r²SCAN run on ScCrC2 (space group P63/mmc) finished: mean Bader charge (Sc) = 1.67 e, mean Bader charge (Cr) = 1.08 e, mean Bader charge (C) = -1.38 e
r²SCAN run on Sc3RhAl3Si2 (space group P-62m) finished: mean Bader charge (Sc) = 1.52 e, mean Bader charge (Rh) = -3.83 e, mean Bader charge (Al) = 1.46 e, mean Bader charge (Si) = -2.56 e
r2SCAN+U+rVV10 run on triclinic MnTlBr4 (space group No. 2) finished: mean Bader charge (Tl) = 0.70 e, mean Bader charge (Mn) = 1.42 e, mean Bader charge (Br) = -0.53 e
r²SCAN run on tetragonal V2PaScO8 (space group No. 82) finished: mean Bader charge (Sc) = 2.17 e, mean Bader charge (Pa) = 3.04 e, mean Bader charge (V) = 2.16 e, mean Bader charge (O) = -1.19 e
r²SCAN run on orthorhombic In9Au4Y11 (space group No. 65) finished: mean Bader charge (Y) = 1.55 e, mean Bader charge (Au) = -1.82 e, mean Bader charge (In) = -1.09 e
r²SCAN run on LiEu2RuO6 (space group P21/c) finished: mean Bader charge (Li) = 0.90 e, mean Bader charge (Eu) = 2.08 e, mean Bader charge (Ru) = 2.08 e, mean Bader charge (O) = -1.19 e
r2SCAN+rVV10 run on triclinic KH2ICl8 (space group No. 2) finished: mean Bader charge (K) = 0.89 e, mean Bader charge (H) = 0.37 e, mean Bader charge (I) = 1.79 e, mean Bader charge (Cl) = -0.43 e
r²SCAN run on orthorhombic Nd3SbO7 (space group No. 63) finished: mean Bader charge (Nd) = 2.23 e, mean Bader charge (Sb) = 3.05 e, mean Bader charge (O) = -1.39 e
r²SCAN run on tetragonal RhMg2Sc (space group No. 139) finished: mean Bader charge (Sc) = 1.41 e, mean Bader charge (Mg) = 0.60 e, mean Bader charge (Rh) = -2.60 e
r²SCAN run on triclinic GaAu4Sb (space group No. 2) finished: mean Bader charge (Au) = -0.35 e, mean Bader charge (Ga) = 0.74 e, mean Bader charge (Sb) = 0.65 e
r²SCAN run on monoclinic AgPtSr2 (space group No. 11) finished: mean Bader charge (Sr) = 1.33 e, mean Bader charge (Pt) = -1.72 e, mean Bader charge (Ag) = -0.94 e
r²SCAN run on C15 CaPd2 (space group Fd-3m) finished: mean Bader charge (Ca) = 1.38 e, mean Bader charge (Pd) = -0.69 e